We ran r²SCAN with HSE06 band edges on a Mn electrode on amorphous HfO2 (remark: a learned potential made the glass; doubtful) and found that its p-type barrier height is 3.83 eV. When a Ti(0001) coating on LiYF4(112) is calculated with r²SCAN+rVV10 with HSE06 band edges, the n-type barrier height is 3.13 eV. When largely disordered LaRe on amorphous ZrO2 with 7 O/nm² between them is calculated with r²SCAN with HSE06 band edges (remark: a learned potential made the glass; doubtful), the p-type barrier height is 4.273 eV. We ran r2SCAN on WSi2 on top of 3C-SiC(110) and found that its interface energy is 2.70 J/m². We ran r²SCAN+rVV10 with HSE06 band edges on trigonal Ge2As2Te5(0001) covered by tetragonal CdAs2(100) and found that its ΔEv (CdAs2 relative to Ge2As2Te5) is 0.21 eV and its ΔEc (CdAs2 relative to Ge2As2Te5) is 0.67 eV. We ran r2SCAN on TiSi2 on AlP(110) and found that its interface energy is 1.50 J/m². We ran r²SCAN+rVV10 on P4/mmm MnPd(110) on I4/m Nb5Te4(100) and found that its work of separation is 1.38 J/m², its shortest film–substrate distance is 2.50 Å and its interfacial contact potential is 0.04 eV. When CoSi on SiGe(001) is calculated with r²SCAN with HSE06 band edges, the n-type barrier height is 0.81 eV and the p-type barrier height is 0.22 eV. We ran r2SCAN on crystalline Nb3W on amorphous Al2O3 with 4.5 O/nm² between them (remark: a learned potential made the glass; this method failed its lab check) and found that its effective work function (EWF) is 4.076 eV. We ran r²SCAN+rVV10 on Pm-3m YPt3(110) on F-43m SiGe(110) (remark: this method failed a lab check: work of separation) and found that its work of separation is 3.90 J/m². We ran r2SCAN on a crystalline HfNbN2 electrode on amorphous HfSiO4, with 4.5 interfacial O atoms per nm² (remark: a learned potential made the glass) and found that its vacuum WF of the gate electrode with the dielectric removed is 4.888 eV. We ran r²SCAN+rVV10 on a Cd(0001) coating on LiCl(001) (remark: this method failed a lab check: a work of adhesion's change between two substrates) and found that its work of separation is 0.28 J/m², its adhesion work (no more than twice the surface energy of the metal) is 0.28 J/m² and its Young–Dupré contact angle is 112 degrees. We ran a dielectric-dependent hybrid with spin–orbit coupling on β-Al0.5In0.25Ga1.25O3/β-Al0.5Ga1.5O3 on β-Al0.5In0.25Ga1.25O3(001) and found that its ΔEc (β-Al0.5Ga1.5O3 relative to β-Al0.5In0.25Ga1.25O3) is 0.177 eV, its calculated Eg(β-Al0.5In0.25Ga1.25O3) is 5.105 eV and its calculated Eg(β-Al0.5Ga1.5O3) is 5.294 eV. When WTe2 on PtTe2 is calculated with HSE06 with r²SCAN's spin-orbit shift, the calculated Eg(PtTe2) is 0.646 eV and the calculated Eg(WTe2) is 1.139 eV. We ran r²SCAN+rVV10 on Cu(111) on ThO2(110) (fluorite structure) and found that its separation between the metal and substrate slabs is 2.41 Å. We ran r²SCAN with HSE06 band edges on a crystalline HfScN2 electrode on amorphous HfO2, with 4.5 interfacial O atoms per nm² (remark: a learned potential made the glass; doubtful) and found that its p-type barrier height is 3.551 eV.